Computed values

Q: What does r²SCAN+rVV10 give for the band of the bend of SiH bonded to Cl and two Rh (the higher in wavenumber of 2 such; one mode per cell) at the reacting site before the step SiH2Cl* → SiH2* + Cl* (earlier: SiH2Cl2 dissociates at its bond to Cl) on clean (111) surface of rhodium (in-plane cell area of 1.0 nm²) (remark: such values missed their lab check in r2SCAN+rVV10)?
A: The ν̃_harm is 746 cm⁻¹ and the harmonic vibrational frequency upon H-to-D isotopic substitution is 541 cm⁻¹.

Task: estimate the rev-vdW-DF2 result for the band of the C-H stretch of CH bonded to two C and N (2 modes per cell) at the reacting site after the step SiH3(NiPr2) → SiH3* + NiPr2* on clean (110) surface of molybdenum (in-plane cell area of 1.1 nm²) (remark: not checked against measurements; the product may have lower forms).
Answer: surface-normal component of the infrared intensity per cell 77 km/mol

Task: estimate the TASK result for an In-vacancy defect near the interface of pseudomorphically strained In0.5Ga0.5As on InP(001) (6.7 Å into the InP from interface 1, site bonded to 4 P) (remark: one site in one model; a metastable level in HSE06; the defect moves or rebonds away from this site; not converged with the cell's size; the same calculation in HSE06 missed its lab check).
Answer: 0/-1 CTL relative to the In0.5Ga0.5As VBM 0.76 eV

Task: estimate the r²SCAN ΔSCF on HSE06 geometries result for a Ge atom (bonded to 4 O at 1.71 to 1.91 Å; 3.2 Å from the defect's centre; 3.2 Å into the amorphous GeO2 from the interface) at an O vacancy (charge 0; 4.9 Å into the amorphous GeO2 from the interface) in a stack of GeO2/Ge(001) (remark: atoms' shifts narrowly missed their lab check; one small model of the interface; atoms move off their sites; a final state kept from drawing electrons into an empty level; includes this model's interface dipole; not converged with the cell's size).
Answer: Ge 2p core-level shift relative to the mean binding energy inside defect-free Ge 2.60 eV

Task: estimate the DFT-r2SCAN result for Nb_Mg-doped MgZnO2 (Pmc21) at 6.25% site fraction, 1.3×10²¹ Nb/cm³ (ordered alloy, neutral dopants in a periodic supercell, undoped r2SCAN lattice parameters) (remark: not checked against measurements).
Answer: direction-averaged linear strain of the lattice at zero stress 0.414 %, lattice strain along a if the cell were freed 0.828 %, relative change in the b lattice constant if the cell were allowed to relax 0.666 %, lattice strain parallel to c on releasing the cell constraint -0.250 %, dopant-induced linear strain normalized to dopant density 3.13 Å³ and calculated bandgap shift caused solely by the dopants' lattice strain -0.024 eV

Task: estimate the DFT-r2SCAN result for ZrN (Fm-3m) (in shear on (001) along [100], other stresses relaxed).
Answer: lowest Christoffel eigenvalue ρv² over all propagation directions at 28% shear strain 21.8 GPa

Task: estimate the r²SCAN with half a core hole result for an O atom (neighbours Zn at 1.88 Å (which has 4 O), In at 2.02 Å (5 O), In at 2.08 Å (6 O); 3.49 Å from the defect) at an O vacancy (charge +2; the missing O was bonded to 4 In; nearest metals In at 2.3 Å, In at 2.7 Å, In at 2.7 Å, In at 2.9 Å and In at 3.5 Å) in In-Zn-O in the amorphous phase (In:Zn at. ratio 5:1) (1 eV smearing, energy calibration from the experimental ZnO peak position) (remark: not checked against measurements; a learned potential made the glass; includes a lasting rearrangement of the glass).
Answer: O K-edge XAS peak cross-section (1st of 5 peaks) 0.93 Mb, maximum cross-section σ_max of O K-edge absorption peak 2 of 5 0.73 Mb, oxygen K-edge X-ray absorption cross section at peak 3 of 5 0.84 Mb, photoabsorption cross-section σ at O K-edge peak 4 of 5 0.82 Mb and photoabsorption cross-section σ at O K-edge peak 5 of 5 0.47 Mb

Task: estimate the DFT-r2SCAN result for an O atom (bonded to 3 In and 1 Zn; 3.72 Å from the defect) at interstitial H (charge -1; as a hydroxyl; nearest metals Zn at 2.3 Å, Zn at 2.4 Å, Zn at 2.5 Å, Zn at 2.6 Å and In at 2.8 Å) in amorphous mixed oxide of indium, gallium and zinc in the atomic proportions 2:1:3 (remark: such values missed their lab check; a learned potential made the glass; metals trap two of the electrons, and in HSE06 such forms are almost never as stable as charge +1; includes a lasting rearrangement of the glass).
Answer: NQCC C_Q for ¹⁷O -2.67 MHz and electric-field-gradient (EFG) asymmetry η 0.53

Q: What does HISS give for H_i near the SiO2/Si-strained Si0.5Ge0.5(001) interface (1.1 Å into the amorphous SiO2 from interface 2, bonded to 2 Si at charge +1, bonded to 1 Si at charge -1, Fermi level at the VBM of Si0.5Ge0.5, against H2 molecules) (remark: one site in one model; its rebonding leaves an atom further out short of a bond; its depth differs with its charge; not checked against measurements)?
A: The formation energy (q = -1) is 1.72 eV.

Task: estimate the rev-vdW-DF2//r²SCAN+rVV10 result for the removal of one surface atom as CCl4(g) on 4H-SiC(0001), with one H on each top Si atom, after replacing 12.2 H per nm² by Cl (0.98 nm² cell) (remark: not checked against measurements; a rebuilt layer, which a real surface needn't reach; an upper bound; on the hexagonally stacked one of this polytype's two terraces).
Answer: energy cost of removal at the easiest site found, with any ligands abstracted from the surface 10.48 eV

Q: What does optB88-vdW//rev-vdW-DF2 give for Br loss from MoO2Br2* to give MoO2Br* and Br* on the Si-terminated (110) facet of Mo3Si already carrying 14.8 H adatoms per nm² (in-plane cell area 1.35 nm²) (remark: the same calculation in rev-vdW-DF2 missed its lab check on clean surfaces' barriers; the layer rearranges into a higher form than its reference, and a lower one may exist; the barrier may be too high, as the path starts above the reactants' lowest state)?
A: The activation energy from the adsorbed reactant is 1.45 eV.

Task: estimate the optB88-vdW//rev-vdW-DF2 result for the reaction Ni(CH2CHCH2)(Cp)* → Ni(CH2CHCH2)* + (Cp)* on Ni-terminated δ-Ni2Si(100) (axes b < a < c) precovered with 1.9 CH2CHCH2 per nm² (in-plane cell area 1.05 nm²) (remark: the same calculation in rev-vdW-DF2 missed its lab check on clean surfaces' barriers; the layer rearranges into a higher form than its reference, and a lower one may exist).
Answer: energy of the activated complex relative to the reactant in the gas phase -1.78 eV

Q: What does PBEsol ΔSCF on r²SCAN+rVV10 geometries give for an S atom (in C2H5S; bonded to C, and to 2 Zr of the surface) of reacted EtSH (split into C2H5S (on Zr) and H (on O)) on clean (001)-oriented monoclinic ZrO2 surface (areal coverage of 0.93 per square nanometer) (remark: its lab check passed, but had no case like this; the surface is metastable, as it has a lower form; other products may be lower)?
A: The S 2p3/2 core-level binding energy (CLBE, from the surface's pre-adsorption vacuum level, aligned to one measured peak) is 167.25 eV.

Q: What does DFT-HSE06 give for an O vacancy near the interface of amorphous ZrO2 on amorphous SiO2 (1.3 Å into the amorphous ZrO2 from interface 2, at a site bonded to 3 Zr) (remark: one site in one model; one charge is only metastable; the glass itself may hold the carrier; the defect moves or rebonds away from this site; a nearby site is lower; a lower state of another sort isn't counted; a lower structure may be missing; this method missed its lab check; includes rebonding)?
A: The charge transition level above the a-ZrO2 VBM for +1 → +2, at the fixed geometry of the initial charge state is 2.25 eV and the mass-weighted distortion ΔQ (+2/+1) is 17.0 amu^½ Å.

Task: estimate the LDA on r²SCAN+rVV10 geometries result for a freestanding HfO2 membrane with (010) faces and 6 cation layers, derived from the polar oIII polymorph (Pca2_1) (polar c axis, 1 O replaced with Cl (2 Cl per O) on each face of a 26 Å² surface cell) (remark: not checked against measurements; the bare film is only metastable).
Answer: substitution energy per O replaced with 2 Cl, relative to the clean slab, with HCl as reactant and H2O as by-product (negative if exothermic) -1.730 eV

Q: What does rev-vdW-DF2//r²SCAN+rVV10 give for the removal of one surface atom as TiF4(g) on fluorinated anatase TiO2(101), with 5.2 terminal F and 5.2 bridging F per nm², after replacing 0.9 O per nm² by 2 F each (1.16 nm² cell) (remark: not checked against measurements; a rebuilt layer, which a real surface needn't reach; an upper bound)?
A: The energy cost of removal at the easiest site found, with any ligands abstracted from the surface is 1.54 eV.